crystal; symmetry; case; theory; remark; surface energy [J/m²]
B2 AuMg; Pm3̄m; (110) surface plane, 13.8 Å thick layer; DFT (LDA); doubtful: it includes the strain energy of another functional's geometry; 1.05
monoclinic ZrTiO₄; C2/m; (100) surface plane, 12.2 Å thick layer; DFT (PBEsol); -; 0.90